- Fm-3m Pt(111) on Pnma MgB4(100): r²SCAN+rVV10 with HSE06 band edges (remark: this method failed a lab check: a barrier's change between two metals on one substrate) φBn 1.26 eV, φBp -0.591 eV
- Co2FeSi(111) on top of CdBr2(0001) [4H polytype]: r²SCAN+rVV10 with HSE06 band edges (remark: this method failed a lab check: a barrier's change between two metals on one substrate) φBn 0.00625 eV, φBp 3.88 eV
- RhTe(10-10) on top of SrS(100): r²SCAN+rVV10 with HSE06 band edges (remark: this method failed a lab check: a barrier's change between two metals on one substrate) φBn 2.41 eV, φBp 1.01 eV
- ZrN–Si(001) interface: r²SCAN with HSE06 band edges (remark: this method failed a lab check: a barrier's change between two nitrides or other such compounds on Si or Ge) φBn 0.323 eV, φBp 0.796 eV
- Cu(111) on top of GaF3(0001), fit 3: r²SCAN+rVV10 with HSE06 band edges (remark: this method failed a lab check: a barrier's change between two metals on one substrate) φBn 2.13 eV, φBp 5.63 eV
- K(111) on top of CaF2(111): r²SCAN+rVV10 with HSE06 band edges (remark: this method failed a lab check: a barrier's change between two metals on one substrate) φBn 1.53 eV, φBp 7.96 eV
- NiAs on ZnS(110): r²SCAN with HSE06 band edges (remark: this method failed a lab check: a barrier's change between two contacts on one III–V crystal; this method failed a lab check: a barrier's change between two nitrides or other such compounds on Si or Ge) φBn 1.58 eV, φBp 1.78 eV
- PdCoO2(01-15) on top of CaS(100): r²SCAN+rVV10 with HSE06 band edges (remark: this method failed a lab check: a barrier's change between two metals on one substrate) φBn 1.55 eV, φBp 1.84 eV
- single-layer GaTe on a graphite electrode: r²SCAN+rVV10 with HSE06 band edges (remark: this method failed a lab check: a barrier's change between two contacts, against spectra) φBn 1.06 eV, φBp 1.06 eV
- Pt2Ge3(100) on top of t-ZrO2(101): r²SCAN+rVV10 with HSE06 band edges (remark: this method failed a lab check: a barrier's change between two metals on one substrate) φBn 1.86 eV, φBp 3.83 eV
- PtSi–AlSb(001) interface: r²SCAN with HSE06 band edges (remark: this method failed a lab check: a barrier's change between two contacts on one III–V crystal; this method failed a lab check: a barrier's change between two nitrides or other such compounds on Si or Ge) φBn 0.930 eV, φBp 0.641 eV
- Ag(111) on top of CaGa4O7(110): r²SCAN+rVV10 with HSE06 band edges (remark: this method failed a lab check: a barrier's change between two metals on one substrate) φBn 1.32 eV, φBp 3.17 eV